First-principles data

free pair of neutral beryllium and titanium atoms, lowest electronic state found
functional: scalar-relativistic r2SCAN
highest occupied orbital energy (0.3 Å apart): -4.45 eV
highest occupied orbital energy (0.35 Å apart): -4.43 eV
highest occupied orbital energy (0.4 Å apart): -4.48 eV
highest occupied orbital energy (0.45 Å apart): -4.68 eV
highest occupied orbital energy (0.5 Å apart): -5.03 eV
highest occupied orbital energy (0.6 Å apart): -5.58 eV

diamond cubic silicon [Fd-3m, no. 227], K interstitial defect (K_{i}), charge +1, no free-carrier scattering, 1e20 defects/cm³
functional: r2SCAN + T-matrix and Boltzmann transport
remark: this method missed its lab check on dopants that give free carriers
lattice thermal conductivity at 300 K (free paths limited by boundaries to 20 nm): 11.8 W/(m K)
lattice thermal conductivity at 300 K (free paths limited by boundaries to 100 nm): 22.1 W/(m K)
lattice thermal conductivity at 300 K (free paths limited by boundaries to 1000 nm): 39.8 W/(m K)